At the r²SCAN level, Ni at the Σ7 (321)[-111] symmetric tilt grain boundary in bcc W (substituting for W 2.1 Å from the boundary plane, one solute atom per 0.94 nm²) (remark: this method missed its lab check) shows a segregation energy from a substitutional site in bulk W (negative if bound) of -0.58 eV.